Computed values

compound, symmetry, method, average Te-site bond length (6 nearest neighbors) [Å]
monoclinic ordered Sn0.75Ge0.25Te, No. 13, DFT-PBEsol, 3.098